Calculated properties

With DFT (PBE), we obtain for Hf3Si3N8 (#166) (lattice fixed to that of Ge3Si3N8) a density of states within about 0.4 eV of the Fermi energy of 0.054 states/eV per atom.

With DFT (PBE), we obtain for BiAlSn2O6 (#225) a density of states within about 0.2 eV of the Fermi energy of 0.044 states/eV per atom.